DFT results

Within r2SCAN on HSE06 geometries, the (Ti_Zr–La_Zr) defect complex in monoclinic zirconium oxide (P2_1/c) (charge -2, spin 1/2, about C1 symmetry, nucleus: La with 7 O at 2.27 to 2.48 Å, part of the defect, 3.8 Å from the atom with the most spin) is found to have a Voronoi spin population of the atom of 0.002 electrons.
an isolated pair of neutral Hf and Hg atoms (lowest electronic state found, the interaction energy over the bare nuclei's repulsion) was studied in scalar-relativistic r2SCAN (remark: not checked against measurements; lacks spin-orbit coupling, which matters here), where its Coulomb screening function at an internuclear distance of 1.1 Å equals 0.00262, its Coulomb screening function at an internuclear distance of 1.2 Å equals 0.00184, its Coulomb screening function at an internuclear distance of 1.3 Å equals 0.00130, its Coulomb screening function at an internuclear distance of 1.4 Å equals 0.000923, its Coulomb screening function at an internuclear distance of 1.5 Å equals 0.000659 and its Coulomb screening function at an internuclear distance of 1.6 Å equals 0.000472.
Within LAK on r2SCAN geometries, an O atom (bonded to 2 In, 1 Ga and 1 Zn; 2.87 Å from the defect) at an O vacancy with one H 2.3 Å away (charge -1; as H on metal; the missing O was bonded to 2 In and 2 Zn; the metals nearest to the vacant site are Zn at 1.6 Å, In at 1.8 Å, Zn at 1.9 Å, In at 2.3 Å and Ga at 3.4 Å) in a-InGaZnO4 cooled at a rate of 270 × 10¹² K/s (remark: such values missed their lab check; a learned potential made the glass; it may ionize in a larger cell; metals trap two of the electrons, and in HSE06 such forms are almost never as stable as charge +1) is found to have a C_Q (e²qQ/h) of ¹⁷O of -1.62 MHz.
Within HSE06 on r2SCAN geometries, a Ga atom (with a share of the trapped electrons; neighbours O at 1.89, 1.89 and 1.92 Å; nearest metal Ga at 2.45 Å; 2.78 Å from the defect) at interstitial H (charge -1; as a hydroxyl; nearest metals Ga at 2.3 Å, Ga at 2.8 Å, Ga at 2.8 Å, Ga at 2.8 Å and Ga at 3.2 Å) in amorphous indium-gallium oxide (1:5 In:Ga) (remark: such values missed their lab check; a learned potential made the glass; the structure isn't a minimum in HSE06; metals trap two of the electrons, and in HSE06 such forms are almost never as stable as charge +1) is found to have a quadrupole interaction constant C_Q of the ⁷¹Ga nucleus of -25.5 MHz and a quadrupolar asymmetry of 0.27.
Within HSE06 on r2SCAN geometries, ZnTe (F-43m) with Cl on 6.25% of the Te sites (1.1×10²¹ cm⁻³) (periodic array of neutral dopants, at the undoped r2SCAN+rVV10 lattice, no spin-orbit coupling) (remark: this method missed its lab check) is found to have a calculated ΔEg on doping (host-like band edges) of -0.301 eV.
An O atom (bonded to 2 Ga and 1 Zn; 2.95 Å from the defect) at interstitial H (charge -1; as H on metal; nearest metals Ga at 1.6 Å, Zn at 1.8 Å, Zn at 3.0 Å, Ga at 3.4 Å and Ga at 3.4 Å) in amorphous gallium-zinc oxide (2:1 Ga:Zn) was studied in HSE06 on r2SCAN geometries (remark: such values missed their lab check; a learned potential made the glass; usually not the lowest form at this charge), where its C_Q (e²qQ/h) of ¹⁷O equals 5.94 MHz.
Within DFT-PBEsol, polar orthorhombic (Pca21) HfO2 with Si on 6.25% of the cation sites and Sn on 6.25% of the cation sites (stress-free, one quasi-random Hf28Si2Sn2O64 cell, uniform polarization reversal with the polar and spacer layers swapping roles) (remark: the same calculation in r2SCAN+rVV10 missed its lab check; the polar phase is strongly distorted; real films switch at far lower fields) is found to have an intrinsic Ec from the steepest slope of the path (forward) of 6.8 MV/cm and a backward intrinsic coercive field (maximum-slope estimate from the switching path) of 6.6 MV/cm.
Vacancy-mediated migration of Fe in ruthenium monosilicide (RuSi) (Pm-3m) (Ru-site substitutional–vacancy pair, vacancy also on the Ru site) was studied in PBEsol on r2SCAN geometries (remark: not checked against measurements; an upper bound; activation energies built on it missed their lab check), where its activation energy for migration in three dimensions equals 3.93 eV and its peak energy of the highest impurity–vacancy exchange step, measured from the most strongly bound impurity–vacancy pair equals 3.53 eV.
MoCl4 adsorbed on Mo(110) precovered with 14.3 Al per nm² (1.12 nm² cell) was studied in r2SCAN+rVV10//rev-vdW-DF2 (remark: the same calculation in rev-vdW-DF2 missed its lab check on clean surfaces; it may split as it lands), where its energy of adsorption (negative = exothermic) equals -3.78 eV.
AlH2(N(CH3)2) adsorbed on Al-terminated NiAl(100) was studied in rev-vdW-DF2 (remark: this method missed its lab check on binding energies), where its G_ads (harmonic), 10 Pa, 200 °C equals -1.61 eV, its G_ads (harmonic), 10 Pa, 300 °C equals -1.32 eV and its G_ads (harmonic), 10 Pa, 400 °C equals -1.02 eV.
hydrolytic cleavage of the silicon–oxygen bond of the SiO2 model compound Si(OH)2F-OSi(OH)3 by H2O in an aqueous medium (6 additional explicit water molecules, pure water, associative mechanism) was studied in LC-ωPBE-D3(BJ)/SMD//B3LYP-D4 (remark: this method missed its lab check), where its free energy of the pre-reaction complex with respect to the isolated reactants at 25 °C equals -1.9 kJ mol⁻¹, its activation free energy from the separated reactants to the first transition state (Si–O bond formation) at 25 °C equals 27.9 kJ mol⁻¹, its ΔG of the first intermediate (adduct) vs. separated reactants at 25 °C equals 23.6 kJ mol⁻¹, its Gibbs free energy change from the separated reactants to the second intermediate, an adduct, at 25 °C equals 35.7 kJ mol⁻¹, its ΔG‡ for H transfer via TS3 measured from the separated reactants at 25 °C equals 39.4 kJ mol⁻¹ and its ΔG(INT3, adduct) vs. separated reactants at 25 °C equals 40.8 kJ mol⁻¹.
the reaction Rh(Me-amd)(CO)2* → Rh(Me-amd)(CO)* + CO* on Rh(111) precovered with 7.6 CO per nm² (1.57 nm² cell, Me-amd: N,N'-dimethylacetamidinate) was studied in rev-vdW-DF2, where its length of the breaking Rh-C bond in the transition state equals 2.58 Å, its modulus of the imaginary harmonic frequency of the transition structure on a rigid slab equals 57 1/cm, its net Bader charge on the adsorbate in the activated complex equals 0.12 e and its ZPE correction to the forward barrier equals -0.02 eV.
an additional O atom in a-Ni55W45 (mean over configurations, site fraction ½ on the most stable site, ideal triplet O2 gas reservoir) was studied in PBEsol on rescaled r2SCAN geometries (remark: not checked against measurements; the glass itself settled at a site, which makes this unsure; a cell of the glass isn't fully settled; a most stable site has a host atom moved to another place, and a lower one may have been missed; a learned potential made the glass), where its log₁₀ P (gas pressure P in bar) at 25 °C equals -72.8, its log₁₀ P (gas pressure P in bar) at 100 °C equals -56.3 and its log₁₀ P (gas pressure P in bar) at 400 °C equals -27.1.
Sc on Hf's site next to Sr on Hf's site in HfZrO4 (Pc) (polar orthorhombic phase, Hf and Zr in alternate (001) planes, charge 0, spin 1/2, about C1 symmetry, nucleus: Sc with 7 O at 2.02 to 2.27 Å, part of the defect, 3.75 Å from the atom with the most spin) was studied in r2SCAN on HSE06 geometries (remark: not checked against measurements; a lower, rearranged state exists), where its ⁴⁵Sc quadrupolar coupling constant CQ equals 20.8 MHz.
The (C_O–C_O) defect complex in alpha-aluminium oxide (R-3c) (ground-state structure at each charge state q) was studied in DFT-HSE06 (remark: not checked against measurements), where its charge-state transition level (+2/+1) referenced to the VBM equals 3.59 eV, its rate of change with pressure of ET − EV for the (+2/+1) level equals -8 meV/GPa and its pressure coefficient of the depth of the (+2/+1) charge transition level below the conduction band edge equals 59 meV/GPa.
The etch step (*N)2(*NH)SiF + HF(g) + NH3(g) → (*N)(*NH)SiF2 + *NH + NH3(g) (HF breaking the Si-N back bond (to *N), with NH3 as the proton's relay) on β-Si3N4(0001) terminated with 6.0 NH2/nm² and 6.0 NH/nm² (1.50 nm² slab cell) was studied in r2SCAN+rVV10 (remark: not checked against measurements; a better way to the gas may need less), where its desorption energy of the volatile product equals 0.22 eV.
The (N_i–Zr_Al) defect complex in w-aluminium nitride (charge -1, spin 1/2, about C1 symmetry, nucleus: Al with 4 N at 1.76 to 1.91 Å, 3.36 Å from the atom with the most spin) was studied in r2SCAN on HSE06 geometries (remark: this charge is never the stable one), where its ²⁷Al nuclear quadrupole coupling constant (NQCC) equals -8.10 MHz and its Voronoi spin population of the atom equals -0.001 electrons.
HfS2 (P-3m1) with Cl on 1.04% of the S sites (3.1×10²⁰ cm⁻³) (bulk layered crystal, periodic array of neutral dopants, at the undoped r2SCAN+rVV10 lattice, no spin-orbit coupling) was studied in LAK on r2SCAN+rVV10 geometries (remark: the same calculation in HSE06 missed its lab check), where its calculated carrier-induced bandgap shift at matched electron density (undoped host, uniform neutralising background) equals 0.006 eV, its electron optical mass in the jellium-doped pure host at equal carrier density equals 0.700 mₑ and its bare plasma energy of the jellium-doped host at the same electron density equals 0.782 eV.
Within DFT-r2SCAN, an O atom (bonded to 3 In; 3.63 Å from the defect) at an O vacancy (charge +2; the missing O was bonded to 3 In and 1 Zn; nearest metals Zn at 1.8 Å, In at 2.5 Å, In at 2.7 Å, In at 2.7 Å and Zn at 3.0 Å) in amorphous indium-zinc oxide (1:1 In:Zn) (remark: such values missed their lab check; a learned potential made the glass; includes a lasting rearrangement of the glass) is found to have a C_Q (e²qQ/h) of ¹⁷O of 5.87 MHz and a quadrupolar asymmetry of 0.19.
The (Va_O–Al_La) defect complex in hexagonal lanthanum(III) oxide (P-3m1) (charge +1, spin 1/2, on the O site with 6 La at a mean 2.73 Å, about Cs symmetry, nucleus: O with 1 Al at 1.80 Å and 3 La at 2.52 to 2.68 Å, 5.4 Å from the atom with the most spin, mean of 2 alike) was studied in DFT-HSE06, where its isotropic ¹⁷O HFCC equals -7.33 MHz, its axial component of the ¹⁷O hyperfine tensor, (A∥ − A_iso)/2 equals -1.44 MHz, its nuclear quadrupole coupling constant of ¹⁷O equals -1.55 MHz, its η_EFG equals 0.46, its Voronoi spin population of the atom equals 0.041 electrons and its l = 0 projected spin population in the atom's PAW sphere equals 0.001 electrons.
Within DFT-r2SCAN, an O atom (bonded to 1 In, 1 Ga and 2 Zn; to 1 In, 1 Ga and 1 Zn without the defect; 3.02 Å from the defect) at an O vacancy with one H 3.9 Å away (charge -1; as H on metal; the missing O was bonded to 1 In and 2 Ga; the metals nearest to the vacant site are In at 1.4 Å, Ga at 1.7 Å, Zn at 2.2 Å, Ga at 2.8 Å and Zn at 3.6 Å) in amorphous In-Ga-Zn-O (In:Ga:Zn = 1:2:1) (remark: not checked against measurements; a learned potential made the glass; metals trap two of the electrons, and in HSE06 such forms are almost never as stable as charge +1; without the cell's charged background, about 0.2 eV higher per unit of positive charge; with the core hole its sign may differ) is found to have an initial-state O 1s core-level binding energy shift relative to the O average in the defect-free film of -0.15 eV and an O 1s binding energy shift without final-state effects, relative to the same atom in the absence of the defect of -0.20 eV.
Within r2SCAN-D4/SMD//B3LYP-D4, the aqueous reaction Si(NH2)(OH)2-N(SiH3)2 + H2F3⁻ (Si–N scission, SiN_x cluster model) (3 added explicit waters, c(etchant) = 1 mol/L, along the associative path) (remark: this method missed its lab check) is found to have a ΔG(INT3, adduct) vs. separated reactants at 25 °C of -41.4 kJ mol⁻¹ and a relative free energy of the product complex (PC) at 25 °C, with the sum of the isolated reactants set to zero of -80.9 kJ mol⁻¹.
Within RPBE on r2SCAN geometries, Y migration by the vacancy mechanism in RuAl (Pm-3m) (on Al's site, paired with a vacancy of Al) (remark: not checked against measurements; a structure wasn't relaxed in its final electronic state; an upper bound; activation energies built on it missed their lab check) is found to have an activation energy for migration in three dimensions of 3.24 eV and a peak energy of the highest impurity–vacancy exchange step, measured from the most strongly bound impurity–vacancy pair of 2.33 eV.
Within DFT-r2SCAN, the 13 O atoms (those within 4 Å of the defect) at an O vacancy holding one H (charge +1; as H on metal; the missing O was bonded to 1 In and 2 Ga; nearest metals Ga at 1.6 Å, In at 2.2 Å, Ga at 2.8 Å, In at 3.4 Å and Ga at 3.6 Å) in amorphous indium-gallium oxide (1:1 In:Ga) (remark: not checked against measurements; a learned potential made the glass; includes a lasting rearrangement of the glass; without the cell's charged background, about 0.2 eV higher per unit of positive charge) is found to have a site-averaged initial-state O 1s CLBE shift relative to the same sites without the defect of 0.12 eV.
CH3OH* dissociation to CH3O* and H* on Ir(111) with 1.9 preadsorbed methylcyclopentadienyl groups per nm² (slab cell with a surface area of 1.61 nm²) was studied in RPBE//rev-vdW-DF2 (remark: any barrier to entering the layer is left out), where its Ea,app (from the gas-phase reactant) equals 0.97 eV.
the reaction Mo((CH3)3CN)2(N(CH3)2)2* → Mo((CH3)3CN)2(CH3NCH2)(N(CH3)2)* + H* on Si-terminated tetragonal MoSi2(112) precovered with 4.8 Cl per nm² (1.65 nm² cell) was studied in RPBE//rev-vdW-DF2 (remark: the surface itself rearranges; the layer rearranges into a higher form than its reference, and a lower one may exist; the reactant is unbound in this method, so this means little), where its barrier height from the adsorbed reactant to the transition state equals 3.02 eV.
the Ni interstitial defect in hydrogenated amorphous silicon nitride with excess Si (SiN:H, 13 at.% H) (averaged over cells with only the lowest-energy site of each counted) was studied in DD-PBE0 on r2SCAN geometries (remark: not checked against measurements; the glass is a bond-switching model), where its charge-state transition level (+2/+1) referenced to the VBM equals 0.41 eV and its charge-state transition level (+1/0) referenced to the VBM equals 1.50 eV.
An N dangling bond (backed by two Si) with Se in place of the N (charge +1; spin moment 1 μB; 4.2 Å into the amorphous Si3N4 from the interface; nearest its centre are Se at 0.0 Å, Si at 2.2 Å and Si at 2.3 Å) in a stack of SiO2/Si3N4 was studied in PBEsol on HSE06 geometries (remark: atoms' shifts narrowly missed their lab check; one small model of the interface), where its defect-induced initial-state Si 2p CLS of a single atom at 3.0 Å from the centre of the defect equals 0.59 eV, its defect-induced chemical shift of the silicon 2p binding energy (initial state, one atom, lower-valued of 2 environments at 3.1 Å from the defect centre) equals 0.55 eV, its defect-induced Si 2p BE shift without final-state effects (one atom 3.1 Å from the defect center, higher signed value of the 2 site types there) equals 0.61 eV, its defect-induced chemical shift of the nitrogen 1s binding energy (initial state, one atom, lower-valued of 2 environments at 3.1 Å from the defect centre) equals 0.44 eV, its defect-induced N 1s BE shift without final-state effects (one atom 3.1 Å from the defect center, higher signed value of the 2 site types there) equals 0.60 eV and its defect-induced initial-state N 1s CLS of a single atom at 3.2 Å from the centre of the defect equals 0.30 eV.
Within PBEsol ΔSCF on r2SCAN+rVV10 geometries, a surface W atom (bonded to 10 W, and to Co of the adsorbate; level with the adsorbate-free surface's top heavy atom; one of 3 alike) beside the adsorbed product of the step Co(C5H5)(CO)* → Co(C5H5)* + CO* (earlier: CoCp(CO)2 dissociates at its bond to CO) on bare W(110) (coverage 0.88 per nm²) (remark: its lab check passed, but had no case like this; the product may have lower forms) is found to have a binding energy of the W 4f7/2 photoemission line (zero at the Fermi level, calibrated using one measured line) of 31.20 eV and a ΔBE(W 4f7/2) vs. the substrate peak of -0.19 eV.
Within rev-vdW-DF2, a single Fe adatom on Si(100)-(2×1), with one H on each dimer atom (remark: the same calculation in r2SCAN+rVV10 missed its lab check on barriers; the adatom is metastable, as it's lower once it enters or rearranges the surface; it may sink or react before it hops; it lies within the top layers, so is no ordinary adatom) is found to have a hopping barrier in the direction with the second-lowest diffusion barrier of 1.446 eV.
Within DFT-r2SCAN, a Ga atom (bonded to 4 O; 3.70 Å from the defect) at an O vacancy holding one H (charge -1; as H on metal; the missing O was bonded to 3 Ga; nearest metals Ga at 1.6 Å, Ga at 1.7 Å, Ga at 2.1 Å, Ga at 3.2 Å and Ga at 3.6 Å) in amorphous gallium-zinc oxide (5:1 Ga:Zn) (remark: such values missed their lab check; a learned potential made the glass; metals trap two of the electrons) is found to have a quadrupole interaction constant C_Q of the ⁷¹Ga nucleus of -34.4 MHz and a quadrupolar asymmetry of 0.26.
Within RPBE on r2SCAN geometries, the recoil ejection of O from the surface of (001)-oriented hydroxylated monoclinic HfO2 with 7.6 bridging OH per nm² (primary knock-on atom O, 0.78 Å deeper than the outermost atom, 2 O–Hf bonds to the slab, directed along the normal toward vacuum, 1.06 nm² cell, 0 K) (remark: not checked against measurements) is found to have a ΔE for removal of neutral O to infinity (all atoms frozen) of 9.03 eV.